Computed values

DFT-PBE run on cubic Pt1 Si1 Ti1(110) surface (F-43m, no. 216), 8.3 Å thick film finished: ionization potential = 4.2 eV
HSE06@PBE run on monoclinic ordered Sn0.25Si0.75(100) surface (C2/m, no. 12), 9.9 Å thick hydrogen-passivated film finished: ionization potential = 5.0 eV
DFT-PBEsol run on orthorhombic Al2 Ga1 P3(010) surface (Imm2, no. 44), 17.4 Å thick film finished: ionization potential = 5.5 eV
vdW-DF-cx run on monoclinic ordered In2S2.5Se0.5(100) surface (C2, no. 5), 9.7 Å thick film finished: ionization potential = 6.0 eV
DFT-PBEsol run on SrSbBr (Fdd2), (100) surface, 6.2 Å film (remark: doubtful: the cells may differ in a second way, such as a distortion that only some of them made, so their differences needn't come from the stated change) finished: ionization potential = 4.2 eV
DFT-r2SCAN run on monoclinic HfO2 (P21/c), (001) surface, 5.3 Å film finished: ionization potential = 7.4 eV
DFT (LDA) run on Ga1 Se1, free-standing 2D crystal finished: ionization potential = 5.9 eV
PBE+D3 run on orthorhombic As3 Ga1 In2(100) surface (Imm2, no. 44), 6.3 Å thick film finished: ionization potential = 4.9 eV
DFT-PBEsol run on rock salt CsBr(001) surface, 3.6 Å thick film finished: ionization potential = 5.5 eV; vs measured: CsBr (Pm-3m): ionisation energy = 7.29 eV (photoelectric threshold)
rVV10 run on hexagonal B1 N1 (P-6m2, no. 187), free-standing 2D crystal, 3 ML finished: ionization potential = 5.8 eV
PW91 run on CuPt-ordered In0.5Al0.5P(11-20) surface, 4.0 Å thick film finished: ionization potential = 5.7 eV
HSE06@PBE run on rhombohedral Bi2Se3, free-standing 2D crystal, layer number N = 1 finished: ionization potential = 6.3 eV